With r2SCAN meta-GGA, we obtain for hexagonal CaGa2Rh3 (space group P6/mmm) a volume of 17 Å³/atom.
Calculations on ZrCu2P2 (space group P-3m1) with r2SCAN meta-GGA yield a volume of 15 Å³/atom.
Calculations on tetragonal AgRh5Sn2 (space group I4_1/amd) with DFT (PBEsol) yield a volume of 15 Å³/atom.
With r2SCAN+U+rVV10, we obtain for triclinic Mo3Ni2O11 (space group P-1) a volume of 12 Å³/atom.